DFT results

Compound, Case, Theory, Remark, Result
HCOOH* → HCOO* + H* on EtCp-precovered Ru(0001) (1.9 EtCp/nm²), supercell area of 1.59 nm², RPBE//rev-vdW-DF2, not checked against measurements, ΔE of reaction with adsorbates at infinite separation -0.98 eV
amorphous In-Ga-Zn-O (In:Ga:Zn = 5:1:3), "O atom (bonded to 3 In; 3.05 Å from the defect) at an O vacancy holding one H (charge +1; as H on metal; the missing O was bonded to 3 In and 1 Zn; nearest metals In at 1.9 Å, In at 2.5 Å, In at 2.5 Å, Zn at 2.6 Å and In at 3.3 Å)", r²SCAN, "not checked against measurements; a learned potential made the glass; includes a lasting rearrangement of the glass; without the cell's charged background, about 0.2 eV higher per unit of positive charge; with the core hole its sign may differ", initial-state ΔBE(O 1s) vs. the O mean in the defect-free film -0.50 eV; change in the atom's initial-state O 1s binding energy on introducing the defect -0.13 eV